Computed values

Task: estimate the optB88-vdW//r2SCAN+rVV10 result for the reaction O-H* + HfCl4 → O-HfCl3* + HCl at a full inhibitor layer of (dimethylamino)trimethylsilane (bound by SiMe3(NMe2) → SiC3H9* + C2H6N*; 0.7 per nm²) on amorphous SiO2 after drying, with exposed, strained Si and a free OH coverage of 1.4 per nm² (1.45 nm² cell) (remark: not checked against measurements; one patch of a glass that a learned potential made; the slab has a lower form).
Answer: ETS relative to the separated reactants -0.45 eV, transition-state energy relative to the adsorbed state 0.59 eV, ETS(inhibited) − ETS(uninhibited), each at its best site -0.02 eV, energy change of reaction from isolated reactants to adsorbed products -0.84 eV and ΔEr for non-interacting reactants going to non-interacting products -0.54 eV